Calculated properties

MACE-MPA-0 (machine-learned potential) gives Cs4RbCuO2Te [P4/mmm] a formation energy from the elements of -1.1 eV atom⁻¹. r²SCAN predicts that Li2BaTiO4 [I-42m] (+1.5% uniaxial strain along [001], other dimensions held) has a lowest q = 0 optical phonon frequency ν_opt (minus sign if imaginary) of 138.4 cm^-1, an ε∞ (isotropic average) of 3.466, a n_avg (long-wavelength limit, mean over directions) of 1.862 and a birefringence Δn (ne − no) of 0.028. LDA (VWN) gives CsAsTe2 [R3m] a computed Eg (direct) of 0.933 eV. r²SCAN gives FrBe2BO3F2 [R32] (remark: without LO-TO splitting) a highest-frequency Γ mode without LO–TO splitting of 1295 cm^-1. PBEsol+DMFT predicts that MoInO4 [I4_1md] has a max. long-lived d moment (PM state) of 0.528 μ_B, a largest unscreened (instantaneous) d-shell local moment of 1.649 μ_B and a ratio of the quasiparticle effective mass to the band mass of 1.500. HSE gives AgCuAl4 [P4/mmm] a computed energy gap of 0.0 eV. GGA-PBEsol predicts that KInC2O6 [R-3] (+1.6% biaxial strain in the (0001) plane, other dimensions held) (remark: without LO-TO splitting) has a highest-frequency Γ mode without LO–TO splitting of 1383 cm^-1. r²SCAN gives K2Na2OSe [P4mm] (+1.6% isotropic strain within the (100) plane) a lowest q = 0 optical phonon frequency ν_opt (minus sign if imaginary) of -48.12 cm^-1, an ε∞ (isotropic average) of 3.386 and a n_avg (long-wavelength limit, mean over directions) of 1.840. PET-OMAD-S (machine-learned potential) predicts that CaIn2Te4 [I4/m] has a C44 of 6.65 GPa, a Poisson's ratio νH in the Hill approximation of 0.293, a polycrystalline longitudinal elastic wave velocity vl of 2.440 km/s, a speed of sound (shear waves, polycrystal) of 1.320 km/s and a Debye temperature from elastic constants of 134.5 K. HSEsol+SOC gives HfTiNS [P63mc] an electronic density of states near the Fermi level (within about 0.2 eV) of 0.333 states/eV per atom. r²SCAN predicts that orthorhombic BaSi2 [Pnma] (+1.5% [001] uniaxial strain) has a longest Si–X distance (X = first-shell neighbor) of 2.416 Å and a mean transverse strain ε_trans of -0.428 %. r²SCAN predicts that ordered Ge0.75Sn0.25O2 [Pmmm] has a bulk elastic modulus of 238 GPa. PET-OMat-S+D3(BJ) (machine-learned potential) predicts that Al3As2P [P3m1] has a shear modulus (VRH average) of 41.43 GPa, an E_Hill of 105.5 GPa, a C11 of 141.1 GPa, a C12 of 49.81 GPa, a C13 of 40.90 GPa and a C33 of 152.0 GPa. rVV10 predicts that Ge3Sb2Se2Te4 [R3m] has a formation energy from the elements of -0.1 eV atom⁻¹. PET-OMat-S (machine-learned potential) predicts that ordered HgSe0.5S0.25Te0.25 [Pm] has a shear modulus (VRH average) of 13.07 GPa, an E_Hill of 35.37 GPa, a Poisson's ratio νH in the Hill approximation of 0.353, a polycrystalline longitudinal elastic wave velocity vl of 2.787 km/s, a speed of sound (shear waves, polycrystal) of 1.327 km/s and a Debye temperature from elastic constants of 141.0 K. rSCAN gives ordered Pb2TeBr1.5Cl0.5 [Cm] a harmonic mean of the directional hole effective masses of 0.763 m₀. HSE predicts that BaYCa2Pt [P4/mmm] (remark: doubtful: it includes the strain energy of another functional's geometry) has a formation energy from the elements of -0.5 eV atom⁻¹. optB88-vdW gives Hg4Cu [I4/mmm] (remark: doubtful: it relaxed to a cell whose proportions differ from the given one's by over 8%) a formation energy from the elements of 0.0 eV atom⁻¹. GGA-PBEsol gives MgCd5HfO8 [Immm] a mean atomic volume of 13 Å^3/atom. HSE gives ScAgGa [Imm2] a Debye temperature from elastic constants of 353.8 K. optB88-vdW predicts that ZnSiAs2 [R3m] (+2% isotropic strain within the (11-20) plane) has a mean atomic volume of 23 Å^3/atom. PET-OMat-S (machine-learned potential) predicts that InO [I4/mmm] (at 2 GPa) has a mean atomic volume of 19 Å^3/atom. HSE predicts that Ba2SrPbPt2O6 [Cm] (remark: without LO-TO splitting) has a highest-frequency Γ mode without LO–TO splitting of 604 cm^-1. SCAN+rVV10 predicts that Ba2RuRhGe2 [P-4m2] has a formation energy from the elements of -0.7 eV atom⁻¹. TASK gives ZnSiPSb [Cc] (-0.75% biaxial strain in the (001) plane) a computed Eg (direct) of 1.571 eV. PET-OMat-S (machine-learned potential) gives RbMgBi [P4/nmm] (-1.5% isotropic strain within the (110) plane) a lowest q = 0 optical phonon frequency ν_opt (minus sign if imaginary) of 48.60 cm^-1. HISS gives Pb3GeS3Se [R3m] a computed Eg (direct) of 0.938 eV. GGA-PBEsol predicts that ordered Hf0.5Ti0.5Sn [P4/mmm] has a lowest q = 0 optical phonon frequency ν_opt (minus sign if imaginary) of 98.12 cm^-1. HSE12s gives Sr2RuAlO6 [Fm-3m] (+1.5% isotropic strain within the (001) plane) (remark: not the ground state) a maximum spin magnetic moment on a single atom of 1.861 μ_B, a strain-induced change in total energy of 5.349 meV/atom and a ⟨σ∥⟩ (tension positive) of 4.971 GPa. HSE12s predicts that Cs2GeF4Br2 [I4/mmm] has a mean atomic volume of 29 Å^3/atom. HSE predicts that TaNi2Cu [Pmmm] (lattice fixed to that of TaPt2Cu) has a computed energy gap of 0.0 eV. HSE gives Pt2CuAl [P4/mmm] an electronic density of states near the Fermi level (within about 0.2 eV) of 0.157 states/eV per atom and a ⟨vF⟩ of 7.408 10⁵ m/s.